Calculated properties

## Gd$_{2}$Si$_{2}$O$_{7}$ [C2/m]
r2SCANh results
theoretical band gap: 6.10 eV

## W$_{6}$La$_{4}$O$_{23}$F [Pc]
HSE06 results
theoretical band gap: 2.14 eV

## Rb$_{2}$Si$_{4}$O$_{9}$ [P$\bar{1}$]
MS2 results
theoretical band gap: 4.91 eV

## RuCeBa$_{2}$O$_{6}$ [Fm$\bar{3}$m]
HSE06 results
theoretical band gap: 1.83 eV

## CuFe$_{2}$ [Fmmm]
r2SCAN results
theoretical band gap: 0.00 eV

## Ag$_{2}$BaSiSe$_{4}$ [I222]
DD-RSH-CAM with spin-orbit coupling results
theoretical band gap: 1.69 eV
experiment: Ag2BaSiSe4 (tetragonal, I-42m): band gap = 1.83 eV

## Cu2Al2Te3Se [C2]
DD-r2SCANH with spin-orbit coupling results
theoretical band gap: 2.07 eV

## CaNdAlO4 [P4/nmm]
HSE06 results
remark: 4f levels left out
theoretical band gap: 4.46 eV

## CuKSe [Pnma]
r2SCAN+rVV10 results
theoretical band gap: 0.41 eV

## Re$_{3}$B [Cmcm]
r2SCAN results
theoretical band gap: 0.00 eV
experiment: band gap = 0 eV (a metal, no gap)

## VSc$_{2}$O$_{5}$ [Cmcm]
HSE06 results
theoretical band gap: 2.68 eV

## BeSe [Pmmn]
r2SCAN results
theoretical band gap: 3.09 eV
experiment: BeSe (F-43m): band gap = 4.0 eV

## TlIr$_{6}$Sr$_{2}$Ge$_{2}$Si$_{2}$As$_{2}$ [I4/mmm]
r2SCAN results
theoretical band gap: 0.00 eV

## Al$_{2}$Mg$_{5}$Na$_{4}$SiP$_{8}$ [P1]
HSEsol results
theoretical band gap: 2.21 eV

## Tl2O [P63/mmc]
HSE06 results
theoretical band gap: 0.95 eV

## V$_{4}$Mg$_{2}$B$_{9}$ [R$\bar{3}$m]
r2SCAN results
theoretical band gap: 0.00 eV

## KBaMn3As3 [P4/nmm]
HSE06 results
theoretical band gap: 1.18 eV

## TaHfLaO$_{6}$ [P2$_{1}$2$_{1}$2$_{1}$]
evGW0 results
theoretical band gap: 6.67 eV

## Al$_{2}$La$_{10}$N$_{5}$ [P4/mmm]
r2SCAN results
theoretical band gap: 0.00 eV

## Fe$_{2}$GeO$_{4}$ [Fd$\bar{3}$m]
HSE06 results
theoretical band gap: 2.15 eV
experiment: optical gap = 2.3 eV (spinel, single crystal, approximate, optical absorption edge)

## GaAsO$_{4}$ [P2$_{1}$/c]
r2SCAN+rVV10 results
theoretical band gap: 3.32 eV

## Ta$_{2}$Rb$_{3}$As$_{4}$O$_{12}$I [R$\bar{3}$]
HSE06 results
theoretical band gap: 4.32 eV

## Ga$_{2}$Zn$_{2}$S$_{5}$ [P1]
HSE06 results
theoretical band gap: 3.00 eV

## HfZrI8 [P2/c]
HSE06 results
theoretical band gap: 2.66 eV